Calculations on amorphous C65B18N17 at 2.652 g/cm³ with r2SCAN+rVV10 (remark: a learned potential made the glass) yield a Young's modulus of 386 GPa, a mean coordination of 3.30, a mean bond length of 1.484 Å, a formation energy of 0.204 eV/atom and a pressure of 5.2 GPa.
Calculations on non-crystalline silicon-carbon-nitrogen (30 at.% Si, 52 at.% C and 18 at.% N, ρ = 2.565 g/cm³) with r2SCAN+rVV10 (remark: a learned potential made the glass) yield a Young's modulus of 233 GPa, a mean coordination of 3.43, a mean bond length of 1.717 Å, a formation energy of 0.0583 eV/atom and a pressure of -3.3 GPa.
Calculations on amorphous C90B5N5 at 3.127 g/cm³ with r2SCAN+rVV10 (remark: a learned potential made the glass) yield a Young's modulus of 689 GPa, a mean coordination of 3.66, a mean bond length of 1.520 Å, a formation energy of 0.557 eV/atom and a pressure of 12 GPa.
With r2SCAN+rVV10, we obtain for non-crystalline boron-carbon (20 at.% B and 80 at.% C, ρ = 3.084 g/cm³) (remark: a learned potential made the glass) a Young's modulus of 623 GPa, a mean coordination of 3.92, a mean bond length of 1.562 Å, a formation energy of 0.543 eV/atom and a pressure of 15 GPa.
Calculations on non-crystalline silicon-boron-nitrogen (26 at.% Si, 41 at.% B and 33 at.% N, ρ = 2.027 g/cm³) with r2SCAN+rVV10 (remark: a learned potential made the glass) yield a Young's modulus of 121 GPa, a mean bond length of 1.771 Å, a formation energy of -0.465 eV/atom and a pressure of -1.8 GPa.
With r2SCAN+rVV10, we obtain for amorphous H50B18N18C14 at 2.080 g/cm³ (remark: a learned potential made the glass) a Young's modulus of 168 GPa, a mean coordination of 3.68, a mean bond length of 1.517 Å, a formation energy of -0.277 eV/atom and a pressure of 20 GPa.
Calculations on non-crystalline silicon-carbon-nitrogen (23 at.% Si, 46 at.% C and 31 at.% N, ρ = 2.755 g/cm³) with r2SCAN+rVV10 (remark: a learned potential made the glass) yield a Young's modulus of 265 GPa, a mean coordination of 3.28, a mean bond length of 1.628 Å, a formation energy of -0.153 eV/atom and a pressure of -0.69 GPa.
With r2SCAN+rVV10, we obtain for non-crystalline Si0.258B0.226N0.516:H (38 at.% H, ρ = 2.545 g/cm³) (remark: a learned potential made the glass) a Young's modulus of 188 GPa, a mean bond length of 1.661 Å, a formation energy of -0.554 eV/atom and a pressure of 11 GPa.